First-principles data

Zr3CN2 (P-6m2), substitutional fluorine on the nitrogen site (site 1 of 2), 1 out of 12
functional: SevenNet-l3i5 (machine-learned potential)
substitution energy E_sub: -1.1 eV

ordered WS0.5Se1.5 (Pmm2), neutral tungsten-site vacancy (site 3 of 4), 24 atoms per supercell
functional: HSE06+D3(BJ)
remark: doubtful: the moment doesn't fit the electron count, so bands are partly filled on this k-mesh
computed E_gap (HOMO-LUMO): 0.000 eV
net spin magnetic moment per cell: 1 μB
largest single-site spin moment (m_max): 0.227 μB

B2 IrAl (Pm-3m)
functional: r2SCAN+rVV10
DOS near EF (about ±0.4 eV): 0.317 states/eV per atom

ReO3-type WO3, substitutional platinum on the tungsten site, doped with 25% platinum
functional: HSE06
computed largest Eg near the Fermi energy: 1.943 eV
computed E_gap (HOMO-LUMO): 0.000 eV
net spin magnetic moment per cell: 2 μB
largest single-site spin moment (m_max): 0.599 μB
measured: undoped WO3 (monoclinic, P21/c): band gap = 2.8 eV

intermetallic MgYAuAg, thin (110)-oriented layer, ~7 Å thick
functional: HSEsol
electron work function: 3.4 eV

Ga5AlP5As (P1), O substituting for P (site 4 of 5), 1 in 10
functional: HSE06
computed largest Eg near the Fermi energy: 0.252 eV
computed E_gap (HOMO-LUMO): 0.136 eV
net spin magnetic moment per cell: 1 μB
largest single-site spin moment (m_max): 0.341 μB

CaSb2S4 (P1), neutral interstitial sulfur, 28 atoms per supercell
functional: r2SCAN
computed largest Eg near the Fermi energy: 1.379 eV
computed E_gap (HOMO-LUMO): 1.379 eV

Sn5GeSi2C4 (P1)
functional: r2SCAN
DOS near EF (about ±0.4 eV): 0.142 states/eV per atom
alloy formation enthalpy from the Cm parent compounds Ge3SiC2 and Sn3SiC2: 32.97 meV atom⁻¹

ordered Ga0.2Al0.8N (Cm), neutral nitrogen-site vacancy (site 2 of 5), 50-atom simulation cell, with respect to the elemental phases
functional: r2SCAN+D3(BJ)
remark: doubtful: it includes the strain energy of another functional's geometry
E_form: 5.3 eV

intermetallic VCuAl (P4/nmm), (100)-oriented surface, t_film = 7.6 Å
functional: LDA
remark: doubtful: it includes the strain energy of another functional's geometry
surface energy σ: 2.3 J m⁻²

Ca2AsH (P4/nmm), (100)-oriented surface, t_film = 4.4 Å
functional: LDA
EA: 2.0 eV

Ti5In2Sn (I4/mmm), (100) surface, 4.1 Å film
functional: PBEsol
electron work function: 4.2 eV